Calculated properties

Calculations on TaOBr₂I in C2/m, monoclinic with MACE-MPA-0+D3(BJ) (machine-learned potential) yield a lowest optical-branch frequency at the BZ center (negative for an imaginary mode) of 32.12 cm^-1.
Calculations on the Mg-Zr-Pd compound MgZrPd₂ in Cmmm, orthorhombic ((100) biaxial strain, ε = +4.5%) with r²SCAN yield a density of states N(E) averaged over approximately EF ± 0.2 eV of 0.702 states/eV per atom, an E_strain of 26.21 meV atom⁻¹ and a mean biaxial stress (tension positive) of 5.144 GPa.
Calculations on the Er-Zr-Bi compound ErZrBi in P4/nmm, tetragonal with HSE yield a spin polarisation in the vicinity of the Fermi level of -79.62 % and a largest on-site spin moment of 2.255 μB.
Calculations on ordered ScTe₀.₅S₀.₅ in P4/mmm, tetragonal with HSE yield a density of states N(E) averaged over approximately EF ± 0.2 eV of 0.477 states/eV per atom and a ⟨vF⟩ of 7.636 10⁵ m/s.